Computed values

With r²SCAN, we obtain for tetragonal Al<sub>4</sub>InSc<sub>5</sub> [P4/mmm] a Drude plasma frequency of 2.91 eV, a Fermi velocity v<sub>F</sub> (rms) of 3.92 ×10⁵ m/s, a ρλ of 25.2 ×10⁻¹⁶ Ω m², a lowest Drude plasma frequency of 2.16 eV, a largest principal value of ω<sub>p</sub> of 3.23 eV and a product of resistivity and electron mean free path along the most favourable axis of 21.4 ×10⁻¹⁶ Ω m².
With r²SCAN, we obtain for orthorhombic InAu<sub>6</sub>Y [Pmm2] a Re ε<sub>r</sub> at 633 nm wavelength of -13 and an imaginary relative permittivity (2nk) at 633 nm of 18.
Calculations on tetragonal Pt<sub>2</sub>IrRh<sub>5</sub> [I4/mmm] with r²SCAN yield an average net Bader charge per Rh atom of 0.11 e, an average net Bader charge per Ir atom of -0.12 e and an average net Bader charge per Pt atom of -0.23 e.
With r²SCAN, we obtain for Hf3Zr2 [Cmcm] an unscreened free-carrier plasma energy ħω_p of 3.74 eV, a minimum unscreened ħω_p over polarizations of 3.30 eV, a ħω of the lowest plasmon of 9.68 eV, a solar energy absorption of an opaque layer of 40 %, a daylight transmittance of a 10 nm film of 16 % and a hyperbolic bandwidth of 0.00 eV.